Within PET-OMAD-S (machine-learned potential), Ga₄InP₂As₃ [No. 44] (-3% (001) biaxial strain) is found to have a strain energy of 13.44 meV/atom and a ⟨σ∥⟩ (tension positive) of -3.265 GPa.